Compound	Case	Theory	Remark	Result
adsorbate-free Ti(0001) surface	ordered monolayer of the phosphonic acid C4H11O3P (R-PO(OH)2 → RPO3H* + ½ H2, R = butyl), molecules packed at 4.49 per nm², 1 to a cell	r2SCAN+rVV10 on rev-vdW-DF2 geometries	this kind of calculation missed its lab check; r2SCAN+rVV10's magnetism here may be an artefact; such changes were mostly too negative; without spin, though the layer may be magnetic	coating-induced work function change -2.48 eV
adsorbate-free Ni(111) surface	ordered monolayer of the thiol C12H10S (R-SH → RS* + ½ H2, R = biphenyl-4-yl), molecules packed at 3.21 per nm², 1 to a cell	BEEF-vdW on rev-vdW-DF2 geometries	this kind of calculation missed its lab check; such changes were mostly too negative	coating-induced work function change -1.23 eV
clean β-Ga2O3 (010) surface	ordered monolayer of the thiol C6H6S (R-SH → RS* + H*, R = phenyl, H* on a surface anion), molecules packed at 4.37 per nm², 3 to a cell	rev-vdW-DF2	this kind of calculation missed its lab check; such changes were mostly too negative	surface-dipole contribution to the work function change on coating (vacuum-level step, no band bending) -1.26 eV
bare Al(111)	ordered monolayer of the phosphonic acid C6H7O3P (R-PO(OH)2 → RPO3* + H2, R = phenyl), 3.63 molecules per nm², 1 per cell	BEEF-vdW on rev-vdW-DF2 geometries	this kind of calculation missed its lab check; such changes were mostly too negative; a thicker slab binds a little more weakly	coating-induced work function change -1.13 eV